{"formula": "cubic SrCu3Mn4O12", "sg": "Im-3", "case": "temperature: 300", "xc": "Boltzmann equation in the hybrid HSE06", "mean width of the phonons, as a share of their frequency, at 300 K by the Boltzmann equation in HSE06 [%]": 0.93}
{"formula": "Ag2CdGeTe2Se2", "sg": "C2", "case": "temperature: 300", "xc": "Boltzmann equation in the hybrid HSE06", "mean width of the phonons, as a share of their frequency, at 300 K by the Boltzmann equation in HSE06 [%]": 8.79}
{"formula": "hexagonal SrSb", "sg": "P-62m", "case": "temperature: 300", "xc": "Boltzmann equation in the hybrid HSE06", "mean width of the phonons, as a share of their frequency, at 300 K by the Boltzmann equation in HSE06 [%]": 1.54, "share of the lattice thermal conductivity that is tunnelling between modes at 300 K by the Boltzmann equation in HSE06 [%]": 6.54}
{"formula": "orthorhombic Ag2SiS3", "sg": "Cmc21", "case": "temperature: 300", "xc": "Boltzmann equation in the hybrid HSE06", "mean width of the phonons, as a share of their frequency, at 300 K by the Boltzmann equation in HSE06 [%]": 9.17}
{"formula": "triclinic Gd3CuO6", "sg": "P-1", "case": "temperature: 300, grain: 20", "xc": "Boltzmann equation in the hybrid HSE06", "mean width of the phonons, as a share of their frequency, at 300 K by the Boltzmann equation in HSE06 [%]": 2.74, "share of the lattice thermal conductivity that is tunnelling between modes at 300 K by the Boltzmann equation in HSE06 [%]": 14.31}
{"formula": "cubic perovskite RbUO3", "case": "temperature: 300", "xc": "Boltzmann equation in the hybrid HSE06", "mean width of the phonons, as a share of their frequency, at 300 K by the Boltzmann equation in HSE06 [%]": 4.36, "share of the lattice thermal conductivity that is tunnelling between modes at 300 K by the Boltzmann equation in HSE06 [%]": 6.96}
{"formula": "rock-salt manganese monoxide", "case": "temperature: 300", "xc": "Boltzmann equation in the hybrid HSE06", "mean width of the phonons, as a share of their frequency, at 300 K by the Boltzmann equation in HSE06 [%]": 4.64}
{"formula": "rhombohedral LiCuF2", "sg": "R-3m", "case": "temperature: 300", "xc": "Boltzmann equation in the hybrid HSE06", "mean width of the phonons, as a share of their frequency, at 300 K by the Boltzmann equation in HSE06 [%]": 9.77}